1. amorphous InGaZnO4, O atom (bonded to 2 In, 1 Ga and 1 Zn; 2.50 Å from the defect) at an O vacancy (charge +2; the missing O was bonded to 1 In, 1 Ga and 2 Zn; nearest metals Zn at 2.2 Å, Zn at 2.4 Å, Ga at 2.5 Å, In at 2.6 Å and Ga at 3.5 Å): DFT (r2SCAN) (remark: such values missed their lab check; a learned potential made the glass) C_Q (e²qQ/h) of ¹⁷O 3.55 MHz, EFG tensor asymmetry 0.58
2. N(CH3)2 on C-precovered Mo(321) (7.2 C/nm²), A = 1.67 nm²: rev-vdW-DF2 (remark: the surface itself rearranges) smallest bond length between N of the adsorbate and Mo of the surface 2.09 angstrom, d(C–H) in the adsorbate 1.10 angstrom, d(C–N) in the adsorbate 1.48 angstrom
3. amorphous multicomponent oxide with In, Ga and Zn cations in a mole ratio of 2:1:1, O atom (of a hydroxyl; neighbours Ga at 1.88 Å (which has 4 O), Ga at 1.92 Å (5 O); H at 0.981 Å; 0.98 Å from the defect) at interstitial H (charge +1; as a hydroxyl; nearest metals Ga at 2.4 Å, Ga at 2.6 Å, Ga at 2.8 Å, In at 3.1 Å and Zn at 3.1 Å): LAK on r2SCAN geometries (remark: such values missed their lab check; a learned potential made the glass; the sign means little, as η is near 1) C_Q (e²qQ/h) of ¹⁷O 7.13 MHz, EFG tensor asymmetry 0.94
4. amorphous multicomponent oxide with In, Ga and Zn cations in a mole ratio of 2:1:3, O atom (neighbours In at 2.14 Å (which has 5 O), In at 2.24 Å (6 O), In at 2.26 Å (5 O), In at 2.30 Å (6 O)), pristine structure from quench run 4, 1 eV line broadening, absolute energy scale set by the measured peak of ZnO: r2SCAN with a full core hole (remark: not checked against measurements; a learned potential made the glass) O K-edge absorption intensity at the top of peak 1 of 3 (as a cross section) 1.36 Mb, O K-edge XAS intensity at the top of peak 2 of 3 (as a cross section) 0.73 Mb, O K-edge XANES peak cross-section (peak 3 of 3) 0.43 Mb
5. near-interface Si vacancy bearing 4 H atoms in the Si3N4/Si(001) stack, at a depth of 3.8 Å in the Si from interface 1: TASK (remark: one site in one model; shallow levels aren't counted) charge state stable for all Fermi levels in the Si band gap 0.00 e
6. reaction Zr(MeCp)2(CH3)* → Zr(MeCp)(CH3)* + (MeCp)* on Al-terminated D023-ZrAl3(110): rev-vdW-DF2 (remark: this method missed its lab check; the barrier may be far too high, as the path may not begin at the reactant's lowest pose; an earlier saddle may be higher) activation energy from the adsorbed reactant 0.90 eV
7. hydroxylated hexagonal La2O3(0001) surface with 10.0 OH/nm², reaction OH* + MeOH → OMe* + H2O (surface group's replacement), surface supercell of 1.20 nm²: r2SCAN+rVV10 (remark: the saddle covers only part of the step) change in activation energy on including ZPE, with the adsorbed state as the initial state 0.00 eV, change in the transition-state energy on including ZPE, versus separated reactants 0.05 eV
8. m-zirconium(IV) oxide, Be-for-Zr substitution, spin-polarized, total moment 0 μB at charge state 0 and 1 μB at charge state -1, not the lowest-energy structure but a metastable one at charge state 0: HISS (remark: it has rearranged away from the named sites; the same atoms are lower as another defect; a lower electronic state was found; one charge is never the lowest (negative U); from an extrapolated curve; such barriers missed their lab check, and real ones can be far lower) electron capture barrier E_b (classical, CCD, initial charge state q = 0) 0.01 eV, ΔE_b for e⁻ capture (Marcus), initial charge state 0 0.01 eV
9. decomposition of surface-bound H2O to surface-bound OH and H on Ir(111) with 7.8 coadsorbed CO per nm², A = 1.03 nm²: rev-vdW-DF2 (remark: not checked against measurements) energy change of the surface reaction, each species adsorbed on its own 0.36 eV
10. wurtzite beryllium monoxide (P6_3mc, #186), vacancy on the O sublattice, N↑ − N↓ equivalent to 1 μB at q = -1 and 0 μB at q = -2: DD-r2SCAN (remark: one charge is never the lowest (negative U)) (-/2-) charge transition level above the VBM 9.63 eV, (-/2-) charge transition level below the CBM 2.08 eV
11. atomic O adsorbate on the Ru(10-10) slab, adsorbate density 10.1 O nm⁻² (7/cell), lowest-energy position of the weakest-bound atom, remaining adsorbates on the surface: rev-vdW-DF2 Δz of O from the topmost clean-surface atoms (positive outward) 1.08 angstrom, shortest O–Ru distance 1.99 angstrom, distance from O to its nearest O neighbor in the adlayer 2.62 angstrom, net charge on oxygen (Bader partitioning) -0.74 e
12. reaction SiH3CH3* → CH3* + SiH3* on Si-terminated tetragonal MoSi2(112) precovered with 3.6 (Cp) per nm², A = 1.65 nm²: rev-vdW-DF2 (remark: this method missed its lab check on clean surfaces' barriers; the layer rearranges into a higher form than its reference, and a lower one may exist; the barrier may be too high, as the path starts above the reactants' lowest state; the search may have missed a lower arrangement of the layer) activation energy of the reverse reaction from the separately adsorbed products 2.56 eV
13. clean p(2×2)-reconstructed Ge(100) surface with asymmetric (buckled) dimers after uptake of 7.8 I atoms/nm², cell area 1.28 nm²: r2SCAN+rVV10 (remark: a rebuilt layer, which a real surface needn't reach; from a provisional projection) mean I-Ge ICOHP for added I bonded to 1 Ge -4.82 eV, avg. I-Ge bond order from ICOBI, added I on 1 Ge 0.91
14. the gas-phase ligand exchange Sn(CH3)4 + AlCl3 → Sn(CH3)3Cl + Al(CH3)Cl2: CCSD(T)//ωB97X-D3(BJ) (remark: not checked against measurements) ΔH_r(T = 298 K) 15.8 kJ/mol
15. gas-phase oxidative addition NbHCp2 + N2H4 → NbH(NH2)2Cp2: PBE0-D3(BJ)//ωB97X-D3(BJ) (remark: the same calculation in ωB97M-V missed its lab check on transition metals' reaction enthalpies) ΔH_r(T = 298 K) -178.6 kJ/mol
16. bare MgO(100), F atom (in FN; bonded to N, and to Mg of the surface) of reacted NF3 (split into FN (on Mg and O) and 2 × F (on Mg)), coverage 0.71 per nm²: r2SCAN on r2SCAN+rVV10 geometries (remark: other products may be lower) Bader charge on F in the ground state -0.44 e
17. thallium-doped 4H-SiC (P6_3mc) with [Tl_Si] = 7.6×10²⁰ cm⁻³ (1.56% of that sublattice), neutral impurity under periodic boundary conditions, hexagonal-layer site surrounded by 4 C, site-symmetry group 3m, cell held at the undoped r2SCAN lattice, without spin-orbit coupling: DFT (r2SCAN) (remark: not checked against measurements; another form is close in energy, and other methods may prefer it; its carriers are neither clearly free nor bound; the valence band edge is ill-defined) calculated VBM-referenced mean energy of the in-gap impurity band (IB) for minority spin 0.23 eV, calculated E_bottom(in-gap impurity band, minority spin) − E_VBM 0.15 eV, calculated highest energy of the dopant-induced gap band in the minority spin channel with respect to the VBM 0.33 eV, electron filling of the in-gap impurity band (minority spin) 17 %, Tl site-projected character of the minority-spin impurity band (IB) within the bandgap 13 %, percentage of the dopant-induced minority-spin band in the gap residing on the atoms next to thallium 30 %
18. amorphous phase of Ru36Ta54C10, from a melt-quench simulation: DFT-PBEsol (remark: a learned potential made the glass) closest C···C contact 2.81 angstrom, smallest distance between carbon and ruthenium atoms 1.98 angstrom, smallest distance between carbon and tantalum atoms 2.05 angstrom, closest Ru···Ru contact 2.45 angstrom, smallest distance between ruthenium and tantalum atoms 2.40 angstrom, closest Ta···Ta contact 2.63 angstrom
19. reaction SiH3N(CH3)2* → N(CH3)2* + SiH3* on Si-terminated PtSi(011) (axes b < a < c) precovered with 3.8 PF3 per nm², A = 1.58 nm²: optB88-vdW//rev-vdW-DF2 (remark: the same calculation in rev-vdW-DF2 missed its lab check on clean surfaces' barriers; the barrier may be far too high, as the path may not begin at the reactant's lowest pose; counts from the reactant's rearranged layer; the top may be too high, as its layer is in a higher form than the reactant's; any barrier to entering the layer is left out) apparent activation energy relative to the gas-phase reactant -0.31 eV
20. amorphous multicomponent oxide with In, Ga and Zn cations in a mole ratio of 1:4:1, O atom (neighbours Ga at 1.90 Å (which has 4 O), Ga at 1.91 Å (5 O), In at 2.18 Å (5 O)), pristine structure from quench run 5, 1 eV line broadening, absolute energy scale set by the measured peak of ZnO: r2SCAN with a full core hole (remark: not checked against measurements; a learned potential made the glass) O K-edge absorption intensity at the top of peak 1 of 3 (as a cross section) 1.32 Mb, O K-edge XAS intensity at the top of peak 2 of 3 (as a cross section) 0.83 Mb, O K-edge XANES peak cross-section (peak 3 of 3) 0.59 Mb
21. α-Al2O3(0001) bearing 15.3 bridging OH per nm² (hydroxylated), reaction O-H* + In(acac)3 → O-In(acac)2* + Hacac (first ligand exchange), simulation cell of area 1.37 nm²: r2SCAN+rVV10 (remark: this method missed its lab check on barriers; a higher saddle may lie on the way) overall ΔE‡ including the desorption step (greatest rise from any state to any that follows it) 1.45 eV
22. gas-phase reaction Sn(CH3)4 + HCl → Sn(CH3)3Cl + CH4: ωB97M-V//ωB97X-D3(BJ) (remark: this method missed its lab check on activation energies) 298 K activation enthalpy for the singlet channel measured from the separated-reactant asymptote 84.9 kJ/mol
23. amorphous oxide of In and Zn in the atomic ratio 2:1, H atom (of a hydroxyl; nearest O at 0.990 and 1.83 Å; its O has In at 2.16 Å (which has 6 O), In at 2.17 Å (5 O), In at 2.33 Å (5 O)) at interstitial H (charge +1; as a hydroxyl; nearest metals In at 2.6 Å, In at 2.6 Å, In at 2.7 Å, Zn at 2.8 Å and Zn at 2.9 Å): LAK on r2SCAN geometries (remark: such values missed their lab check, which had only other elements; a learned potential made the glass) ²H QCC (C_Q) 0.221 MHz, EFG tensor asymmetry 0.04
24. F-covered Si0.5Ge0.5(100) surface (2×1, 1 F on each dimer atom), etch step F2(g) → F (on a further Si and a further Ge) + F (on a further Si), with the surface's Si-Ge parted (the first reaction of F2 near the Si-Ge dimer bond of (*GeF)(*Si)2SiF), near the site: one Ge that starts bonded to F at 1.75, Si at 2.40, Si at 2.47 and Ge at 2.44 Å, 1.22 nm² cell: transition-state theory on rev-vdW-DF2//r2SCAN+rVV10 (remark: r2SCAN+rVV10 missed its lab check on barriers; another bond may react more easily; one random arrangement of the alloy) log10(r/s⁻¹) for barrier crossing per vacant site from the gas at 1 Torr and 25 °C 4.5, log10(r/s⁻¹) for barrier crossing per vacant site from the gas at 1 Torr and 250 °C 3.7, log10(r/s⁻¹) for barrier crossing per vacant site from the gas at 1 Torr and 600 °C 3.4
25. the gas-phase insertion MoH2(EtCp)2 + SiF2 → MoH(SiHF2)(EtCp)2: r2SCAN-D4//ωB97X-D3(BJ) (remark: the same calculation in ωB97M-V missed its lab check on transition metals' reaction enthalpies) ΔH_r(T = 298 K) -212.2 kJ/mol
26. precursor complex in the gas-phase ligand metathesis of CoCl2 with Si2H6 giving CoHCl and SiH3SiH2Cl, spin quartet: PBE0-D3(BJ)//ωB97X-D3(BJ) (remark: not checked against measurements) relative enthalpy at 298 K (vs. separated reactants) -44.0 kJ/mol
27. Si(OEt)4 adsorbed on W(110), with half a layer of O in threefold hollows (2×1), molecularly adsorbed at 0.88 per nm²: rev-vdW-DF2 shortest O_ads–W_surf bond distance 2.60 angstrom
28. wurtzite Al0.75Sc0.25N with oxygen substituted on 6.25% of anion sites and a compensating cation-vacancy concentration of 2.08% of cation sites, (0001) film, ε_xx = ε_yy = +1%, single SQS cell (Al35Sc12N45O3), lowest unconstrained switching pathway found, 48 f.u. switched: DFT-PBEsol (remark: not checked against measurements) polarization reversal barrier 60.4 meV per formula unit
29. Ti2AlC (P63/mmc), Ar trapped at a vacancy of C, Ar next to 6 Ti, including the vacancy's formation, Ar taken from Ar gas, removed C referred to the pure element: RPBE on rescaled r2SCAN geometries (remark: not checked against measurements) solution energy E_sol excluding zero-point energy 9.00 eV, solution energy E_sol with r²SCAN ZPE 9.06 eV
30. GaN:Sr,Ge (8.33 and 8.33 cat%, respectively), layered hexagonal structure with the layers fixed flat, fully relaxed, single Ga40Sr4Ge4N48 SQS: r2SCAN+rVV10 ECN(Ga) 3.7, average bond distance of Ga to its bonded neighbors 1.965 angstrom, ECN(Sr) 4.7, average bond distance of Sr to its bonded neighbors 2.354 angstrom, ECN(Ge) 4.6, average bond distance of Ge to its bonded neighbors 1.962 angstrom
31. the reaction CH3C* → CH3* + C* on Al/Cu-terminated θ-CuAl2(101): harmonic transition-state theory on rev-vdW-DF2 (remark: this method missed its lab check on barriers) log10 of the forward rate constant in s⁻¹ at 200 °C -2.2, log10 of the forward rate constant in s⁻¹ at 300 °C 0.5, log10 of the forward rate constant in s⁻¹ at 400 °C 2.4
32. zinc-blende GaAs (F-43m), Ga on As's site next to a vacancy of As, charge 0, spin 1/2, about C1 symmetry, nucleus: As with 4 Ga at 2.45 to 2.47 Å, 4.21 Å from the atom with the most spin: hybrid DFT (HSE06) (remark: the isotropic part lacks core polarization; in a test radical the isotropic part was over 25% off the all-electron value) A_iso(⁷⁵As) 26.5 MHz, axial hyperfine interaction parameter b for ⁷⁵As (where A∥ = a + 2b) 8.93 MHz